At the PBEsol level, TiO2 (anatase, 8 f.u.) with Ti partially replaced by 2 La and 1 Mo (lowest arrangement found, stress-free, space group P1) (remark: not checked against measurements; the anatase cell is probably only metastable; the anatase cell is partly reconstructed) shows a lowest optical phonon frequency at q = 0 (24-atom cell, no non-analytic correction) of 46 cm^-1 and a max. optical phonon freq. at Γ (24-atom cell, no NAC) of 856 cm^-1.
According to PBEsol, TiO2 in the rutile structure with Ba on 1 of the Ti sites and 1 O site left vacant in 16 formula units (lowest arrangement found, stress-free, space group P1) (remark: not checked against measurements; the rutile cell is partly reconstructed; the rutile cell can't hold a distortion that may lower it) has a lowest optical phonon frequency at q = 0 (47-atom cell, no non-analytic correction) of 64 cm^-1 and a max. optical phonon freq. at Γ (47-atom cell, no NAC) of 870 cm^-1.
According to PBEsol, a (001) superlattice of perovskite SrTiO3 and LaAlO3 (2 and 2 cation planes in turn, stress-free, space group P4bm) (remark: not checked against measurements; its symmetry isn't settled; a negative frequency is imaginary) has a lowest optical phonon frequency at q = 0 (40-atom cell, no non-analytic correction) of -19 cm^-1 and a max. optical phonon freq. at Γ (40-atom cell, no NAC) of 837 cm^-1.
At the PBEsol level, (Sc, Cl) co-doped rutile TiO2 with 2 Sc replacing Ti and 2 Cl replacing O in 8 formula units (lowest arrangement found, stress-free, space group Imma) (remark: not checked against measurements; its symmetry isn't settled) shows a lowest optical phonon frequency at q = 0 (24-atom cell, no non-analytic correction) of 13 cm^-1 and a max. optical phonon freq. at Γ (24-atom cell, no NAC) of 763 cm^-1.
At the PBEsol level, the 8-formula-unit SrHfO3 perovskite supercell with 1 Ga substituted for Hf and 1 F for O (lowest arrangement found, stress-free, space group P1) (remark: not checked against measurements) shows a lowest optical phonon frequency at q = 0 (40-atom cell, no non-analytic correction) of 68 cm^-1 and a max. optical phonon freq. at Γ (40-atom cell, no NAC) of 816 cm^-1.
According to PBEsol, perovskite-type SrTiO3 in which barium replaces 1 of the strontium atoms in 4 formula units ((001) film clamped to the lattice of LaNiO3, space group Cmm2) (remark: not checked against measurements; for one orientation of the dopants) has a lowest optical phonon frequency at q = 0 (20-atom cell, no non-analytic correction) of 76 cm^-1 and a max. optical phonon freq. at Γ (20-atom cell, no NAC) of 847 cm^-1.
At the PBEsol level, KTaO3 crystallized in a perovskite lattice ((001) film at +1% biaxial strain, space group Amm2) (remark: not checked against measurements) shows a lowest optical phonon frequency at q = 0 (20-atom cell, no non-analytic correction) of 71 cm^-1 and a max. optical phonon freq. at Γ (20-atom cell, no NAC) of 904 cm^-1.
At the PBEsol level, an anatase cell of 16 TiO2 units with 1 of its titanium atoms replaced by cerium (stress-free, space group C2) (remark: not checked against measurements) shows a lowest optical phonon frequency at q = 0 (48-atom cell, no non-analytic correction) of 52 cm^-1 and a max. optical phonon freq. at Γ (48-atom cell, no NAC) of 818 cm^-1.
At the PBEsol level, perovskite-type SrTiO3 in which tin replaces 6 of the titanium atoms in 8 formula units (one quasi-random cell, stress-free, space group P21) (remark: not checked against measurements) shows a lowest optical phonon frequency at q = 0 (40-atom cell, no non-analytic correction) of 71 cm^-1 and a max. optical phonon freq. at Γ (40-atom cell, no NAC) of 756 cm^-1.
At the PBEsol level, (Sc, Cl) co-doped rutile TiO2 with 1 Sc replacing Ti and 1 Cl replacing O in 8 formula units (lowest arrangement found, stress-free, space group Cm) (remark: not checked against measurements) shows a lowest optical phonon frequency at q = 0 (24-atom cell, no non-analytic correction) of 67 cm^-1 and a max. optical phonon freq. at Γ (24-atom cell, no NAC) of 790 cm^-1.
According to PBEsol, MgO in the rock-salt structure with Be occupying 6 of the 16 Mg sites in the cell (lowest arrangement found, stress-free, space group P1) (remark: not checked against measurements; the rock-salt cell is probably only metastable; the rock-salt cell is far from its ideal form) has a lowest optical phonon frequency at q = 0 (32-atom cell, no non-analytic correction) of 131 cm^-1 and a max. optical phonon freq. at Γ (32-atom cell, no NAC) of 893 cm^-1.
According to PBEsol, the 8-formula-unit SrHfO3 perovskite supercell with 1 Ta substituted for Hf and 1 N for O (lowest arrangement found, stress-free, space group P1) (remark: not checked against measurements) has a lowest optical phonon frequency at q = 0 (40-atom cell, no non-analytic correction) of 67 cm^-1 and a max. optical phonon freq. at Γ (40-atom cell, no NAC) of 896 cm^-1.
At the PBEsol level, the layered Ruddlesden-Popper perovskite Sr3Zr2O7 ((001) film at -2% biaxial strain, space group Cmc21) (remark: not checked against measurements) shows a lowest optical phonon frequency at q = 0 (24-atom cell, no non-analytic correction) of 78 cm^-1 and a max. optical phonon freq. at Γ (24-atom cell, no NAC) of 795 cm^-1.
According to PBEsol, perovskite SrHfO3 with 1 Sc for Hf and 1 interstitial H in 8 formula units (lowest arrangement found, stress-free, space group P1) (remark: not checked against measurements) has a lowest optical phonon frequency at q = 0 (41-atom cell, no non-analytic correction) of 69 cm^-1 and a max. optical phonon freq. at Γ (41-atom cell, no NAC) of 3045 cm^-1.
According to PBEsol, Zr-doped rutile TiO2 (3 Zr replacing Ti in 8 formula units) (one quasi-random cell, stress-free, space group Cm) (remark: not checked against measurements) has a lowest optical phonon frequency at q = 0 (24-atom cell, no non-analytic correction) of 55 cm^-1 and a max. optical phonon freq. at Γ (24-atom cell, no NAC) of 799 cm^-1.
At the PBEsol level, rock-salt MgO with 2 Be for Mg in 16 formula units (one quasi-random cell, (111) film clamped to the lattice of TiN, space group P1) (remark: not checked against measurements) shows a lowest optical phonon frequency at q = 0 (32-atom cell, no non-analytic correction) of 195 cm^-1 and a max. optical phonon freq. at Γ (32-atom cell, no NAC) of 847 cm^-1.